Q: What does r2SCAN meta-GGA give for ScCu2Si2 in I4/mmm?
A: The permittivity at 633 nm (ε1) is 1.4 and the permittivity at 633 nm (ε2) is 22.

Q: What does r2SCAN meta-GGA give for FePt3 in P6_3/mmc, #194?
A: The log moment slope with log volume is 0.37 and the hydrostatic bulk modulus is 243 GPa.

Task: estimate the r2SCAN meta-GGA result for PbTa3S6 in P6_3/mcm, #193.
Answer: resistivity times mean free path along worst axis 549 ×10⁻¹⁶ Ω m²

Task: estimate the r2SCAN meta-GGA result for ScMgAu6 in C2/m, #12.
Answer: electrons per atom (filled shells, Sc 3d) 1.9, band centre from the Fermi level (filled shells, Sc 3d) -2.91 eV, electrons per atom (filled shells, Au 5d) 9.7 and band centre from the Fermi level (filled shells, Au 5d) -4.78 eV

Task: estimate the r2SCAN meta-GGA result for Ca2Cu4Al5 in Fmmm.
Answer: permittivity at 633 nm (ε1) -6.8 and permittivity at 633 nm (ε2) 20

Q: What does r2SCAN+U+rVV10 give for CsLiCoBr4 in P2_1/m, #11?
A: The electron effective mass is 28.00 electron masses.

Q: What does r2SCAN+rVV10 give for Rb2CoVS4 in Fddd?
A: The nearest neighbours (V–S) is 2.18 Å, the nearest neighbours (Co–S) is 2.24 Å and the nearest neighbours (Rb–S) is 3.38 Å.

Task: estimate the r2SCAN shifted to the HSE06 gap result for K3Y2AcO6 in C2/m.
Answer: refractive index at 589 nm (at 31° from c) 1.78, refractive index at 589 nm (along b) 1.86 and refractive index at 589 nm (at 48° from a) 1.87